Simulation summary

Within r²SCAN+rVV10, single-layer MoSe₂ encapsulated by one WSe₂ layer on each side in an AbA BaB AbA sequence (stacking sequence read from the bottom up, capital letters denote anions, lattice-matched by strain) (remark: not checked against measurements) is found to have a share of the conduction band minimum on layer 2 from the bottom of 100 % and a share of the conduction band minimum on layer 3 from the bottom of 0.00 %.